At the ωB97M-V/SMD//B3LYP-D4 with no outer waters level, the reaction [SiO2(OH)2]²⁻ + C7H6O3 ⇌ [SiO(C7H4O3)(OH)2]²⁻ + H2O in aqueous solution (ligand, in any protonation state: salicylate) (remark: not checked against measurements, and ωB97M-V/SMD's mean absolute error on binding constants is 9.3 log units) shows a decadic logarithm of K_eq at 25 °C of 12.8 and a standard reaction free energy ΔG° at 25 °C of -73.3 kJ mol⁻¹.
At the r2SCAN+rVV10 level, a C atom (in C3H9O4Si; bonded to 3 H and O) of the adsorbed product of the step O-SiHMe(OEt)* + O3 → O-SiH(OEt)(OOOMe)* (earlier: SiHMe(OEt)2 binds at O-H and loses OEt as EtOH) on α-cristobalite SiO2 (101) with silanol number α_OH = 4.9 nm⁻² (single silanols) (coverage 0.61 per nm²) (remark: the product may have lower forms) shows a C–H bond length of 1.09 Å, a C–O bond length of 1.43 Å and a height relative to the topmost heavy atom of the surface before adsorption of 1.7 Å.
At the r2SCAN + T-matrix and Boltzmann transport level, Er on Ge's site in zinc-blende GeSi (F-43m) (ordered model, charge +1, Er relaxed off the site, no free-carrier scattering, 1e20 defects/cm³, 300 K, relaxation-time approximation) (remark: this method missed its lab check on dopants that give free carriers; the real, disordered material conducts heat much less well; sensitive to a small gap between the defect's levels) shows a frequency below which phonons contribute 50% of κ_L of 1.2 THz and a phonon MFP Λ at κ_cum/κ_L = 50% of 260 nm.
According to ωB97X-D3(BJ), the vapor-phase ligand metathesis of HfHI3 with BH3 giving HfH2I2 and BH2I has a d(Hf–H) of the new bond in the first product of 1.83 Å, a MBO(Hf–H) for the new bond in the first product of 0.98, a Hirshfeld charge of Hf in the first product of 0.55 e, a B-I distance (new bond, second product) of 2.10 Å, a Mayer bond order of the second product's new boron–iodine bond of 1.36 and a q_Hirshfeld(B) in product 2 of 0.12 e.
According to HISS, the V_Ga-Al_Ga associate in indium gallium zinc oxide (P2/m, no. 10) (with its cations ordered, net spin 0 μB at charge -1 and 1 μB at charge -2, in a metastable form at charge -1) (remark: one charge is never the lowest (negative U); a lower electronic state was found; one vibration describes it poorly; from an extrapolated curve; such barriers missed their lab check, and real ones can be far lower) has an electron capture barrier from Marcus theory (initial charge state -1) of 0.18 eV and a Marcus hole-capture barrier, q = -2 of 0.29 eV.
According to RPBE ΔSCF on r2SCAN+rVV10 geometries, an F atom (bonded to 3 Mo of the surface; one of 3 alike) of reacted ClF3 (split into Cl (on Mo) and 3 × F (on Mo)) on adsorbate-free Mo (110) facet (coverage 0.89 per nm²) (remark: not checked against measurements; other products may be lower) has a ΔE_B(F 1s) + Φ(adsorbate-free surface), relative to the average over 3 F bonded to Cl in gaseous ClF3 of -3.96 eV.
At the r2SCAN meta-GGA level, B-segregated Ir(111)/wz-AlN(000-1) coincidence interface, N-terminated (most stable interstitial site, one solute atom per 0.77 nm², matched at 4:3 surface cells, rotated by 30°, AlN strained by 1% and 1%) (remark: not checked against measurements; an idealized interface, with no sites tried inside the AlN) shows a solute binding energy relative to an interstitial site in bulk Ir, negative if bound of -1.36 eV.
At the r2SCAN meta-GGA level, an O atom (bonded to 2 Ga and 1 Zn at 1.81 to 1.95 Å) in amorphous oxide of Ga and Zn in the atomic ratio 1:1 (defect-free, quenched sample 5) (remark: such values missed their lab check; a learned potential made the glass) shows a ¹⁷O quadrupolar coupling constant C_Q of 4.76 MHz and a quadrupolar asymmetry parameter η_Q of 0.52.
At the HSE06 on r2SCAN geometries level, an O atom (bonded to 2 In, 1 Ga and 1 Zn; 3.64 Å from the defect) at interstitial H (charge -1; as a hydroxyl; nearest metals Zn at 2.4 Å, In at 2.5 Å, In at 2.5 Å, Ga at 2.7 Å and Ga at 2.7 Å) in amorphous multicomponent oxide with In, Ga and Zn cations in a mole ratio of 2:3:1 (remark: such values missed their lab check; a learned potential made the glass; metals trap two of the electrons, and in HSE06 such forms are almost never as stable as charge +1) shows a ¹⁷O quadrupolar coupling constant C_Q of -2.66 MHz.
At the HSE06 hybrid DFT level, a vacant arsenic site near the boundary between the HfO2 overlayer and indium-terminated InAs(001) (5.0 Å into the InAs from interface 1, the upper cation-terminated (001) face of InAs against HfO2, at a site bonded to 4 In) (remark: one site in one model; the defect moves or rebonds away from this site) shows a net spin moment of the cell at charge -3 of 0.00 Bohr magnetons and a d_min(In–In) across the vacancy, q = -3 of 2.81 Å.
At the transition-state theory on RPBE with PBEsol's prefactor level, an isolated Co adatom at the A-type step (square microfacet) of Pt(111) (remark: the same calculation in r2SCAN+rVV10 missed its lab check on barriers) shows a jump rate per path over the step edge to the lower terrace at 25 °C of 900000 s⁻¹, a jump rate per path over the step edge to the lower terrace at 100 °C of 1.8e+07 s⁻¹, a jump rate per path over the step edge to the lower terrace at 250 °C of 5.8e+08 s⁻¹ and a jump rate per path over the step edge to the lower terrace at 400 °C of 3.9e+09 s⁻¹.
According to DD-PBE0 on HSE06 geometries, the Ca_Ga-Al_Ga associate in beta-gallium sesquioxide (C2/m, no. 12) (charge 0, spin 1/2, on the Ga site with 6 O at a mean 2.00 Å and the Ga site with 6 O at a mean 2.00 Å, about C1 symmetry, nucleus: O with 3 Ga at 1.84 to 1.96 Å, 2.89 Å from the atom with the most spin) has an a_iso(¹⁷O) of -7.47 MHz, a ¹⁷O anisotropic hfi parameter (A∥ − a)/2 of -6.44 MHz, an electric quadrupole interaction constant eQV_zz/h of O-17 of 4.58 MHz and a N↑ − N↓ in the atom's Voronoi cell of 0.034 electrons.
At the r2SCAN with a full core hole level, an O atom (neighbours Ga at 1.87 Å (which has 4 O), In at 2.13 Å (6 O), In at 2.35 Å (6 O), In at 2.43 Å (5 O)) in amorphous multicomponent oxide with In, Ga and Zn cations in a mole ratio of 5:1:6 (defect-free, quenched sample 7, 1 eV broadening, energy scale calibrated to ZnO's measured peak) (remark: not checked against measurements; a learned potential made the glass) shows a cross section at the 1st of 3 maxima in the O K-edge NEXAFS spectrum of 0.87 Mb, a X-ray absorption cross-section σ at the 2nd of 3 O K-edge peaks of 0.68 Mb and a σ_peak (O K-edge XAS, peak 3 of 3) of 0.93 Mb.
According to HSE06 ΔSCF on r2SCAN+rVV10 geometries, a surface Hf atom (bonded to 5 O and H; 0.9 Å below the adsorbate-free surface's top heavy atom) beside reacted trisilylamine (split into H8NSi3 (on Hf and O) and H (on Hf)) on bare (001) surface of monoclinic HfO2 (coverage 0.95 per nm²) (remark: its lab check passed, but had no case like this; the surface is metastable, as it has a lower form; other products may be lower; less sure for a transition metal in a compound) has a ΔBE(Hf 4f7/2) vs. the substrate peak of -0.27 eV.
According to DFT (PBEsol), a CuInP2S6-type CuAlP2Se6 monolayer (relaxed from a polar start, dipole pointing up) (remark: the same calculation in r2SCAN+rVV10 missed its lab check; another form is lower than the polar one) has a signed offset of the mobile cation above the layer's midplane of 1.080 Å.
At the HSE06 ΔSCF on r2SCAN geometries level, the V_As-Zn_Ga associate in CuAu-I ordered InGaAs2 (In and Ga in alternate (001) planes (the real alloy is mostly random), charge +2, atom: In with 3 As at 2.57 to 2.58 Å, 3.1 Å from the defect) (remark: such values missed their lab check, which had only other elements; one k-point can split like atoms by about 0.3 eV) shows a ΔBE(In 3d) vs. defect-free bulk of 1.06 eV.
At the r2SCAN+rVV10//rev-vdW-DF2 level, Ru(cyclo[CH2CHCHCHCHCH])(CO)3 adsorbed on Al/Ru-terminated RuAl(110) (remark: the same calculation in rev-vdW-DF2 missed its lab check; a ligand is bound by another atom than usual; the slab's lower magnetic state isn't used) shows a formation energy relative to Ru(s), CH4(g), H2O(g) and H2(g) of 9.52 eV.
According to RPBE at r2SCAN's lattice, In on Zn's site next to N on Se's site in zinc-blende ZnSe (F-43m) (charge 0, C3v symmetry, local vibrational mode: the highest of 2, mainly a stretch of In-N) has a vibrational wavenumber in the harmonic approximation using a cell with 64 sites and a single k point of 523 cm⁻¹.
At the B3LYP-D4/C-PCM level, H3PO4-induced splitting of AlF2(H2O)-NHAl(OH)2(H2O) (AlN model cluster) at its Al–N bond under aqueous conditions (3 further explicit waters, etchant at 1 mol/L, a path on which the metal first binds the new group) (remark: this method missed its lab check; rough, as its top isn't a saddle; the metal has fewer neighbors than in many solids, so may react far more easily than its film; the metal may hold too few waters; ωB97M-V's barriers on metals are below measured ones; forms with a further bridge, which can be much lower, were left out) shows a Gibbs energy change at 25 °C on going from the structure at the foot of the ωB97M-V barrier to the one at its top of 50.0 kJ mol⁻¹.
At the r2SCAN meta-GGA level, an O atom (bonded to 1 Ga and 2 Zn; 2.87 Å from the defect) at two interstitial H from a split H2 (charge 0; as one H on metal and a hydroxyl; the metals nearest to either H are Zn at 1.6 Å, In at 2.7 Å, In at 2.8 Å, Zn at 2.8 Å and In at 3.1 Å) in amorphous In-Ga-Zn oxide (In:Ga:Zn = 2:1:2) (remark: such values missed their lab check; a learned potential made the glass) shows a ¹⁷O quadrupolar coupling constant C_Q of 4.60 MHz and a quadrupolar asymmetry parameter η_Q of 0.35.
At the r2SCAN meta-GGA level, a vacancy of Sb next to interstitial H in zinc-blende GaSb (F-43m) (charge 0, Cs symmetry, local vibrational mode: the highest of 3, mainly a stretch of Ga-H) shows a harmonic vibrational wavenumber of 1823 cm⁻¹, a vibrational wavenumber in the harmonic approximation using a cell with 64 sites and a single k point of 1820 cm⁻¹ and a harmonic LVM frequency ω after D-for-H substitution at the defect of 1298 cm⁻¹.
At the HSE06 on r2SCAN geometries level, an In atom (bonded to 5 O; to 4 O without the defect; 2.99 Å from the defect) at an O vacancy (charge 0; the missing O was bonded to 1 In and 3 Zn; nearest metals Zn at 1.7 Å, Zn at 1.8 Å, In at 2.2 Å, Zn at 2.7 Å and In at 3.0 Å) in amorphous oxide of In and Zn in the atomic ratio 1:2 (remark: such values missed their lab check, which had only other elements; a learned potential made the glass; it may ionize in a larger cell; includes a lasting rearrangement of the glass) shows an indium-115 quadrupolar coupling C_Q of -304 MHz.
At the rev-vdW-DF2 level, the reaction H2O* + O* → 2 OH* on Ru/Si-terminated CsCl-type RuSi(110) precovered with 14.4 Si per nm² (0.97 nm² cell) (remark: the surface itself rearranges) shows a breaking O-H bond distance at the TS of 1.24 Å, a d_TS(H-O), forming bond of 1.18 Å, an absolute value of the transition-state imaginary frequency, frozen slab of 377 cm⁻¹, a q_Bader(ads) at the TS of -1.68 e and a zero-point energy contribution to the forward activation barrier of -0.04 eV.
According to DD-r2SCAN, a pair made of Si-site vanadium and antisite Si on the C sublattice in 4H-carborundum (P6_3mc, no. 186) (in its lowest form at each charge) (remark: not checked against measurements) has an Ω_rel at q = 0 of 16.8 Å³, a strain derivative of the formation energy in charge state 0 under tensile biaxial strain in the (001) plane of -574 meV/%, a strain sensitivity of the defect formation energy under [100] uniaxial tensile stress, signed minimum over orientations (q = 0) of -230 meV/% and a strain derivative of the defect formation energy for uniaxial stress along [100] (tensile strain positive), charge state 0, maximum over defect orientations of -227 meV/%.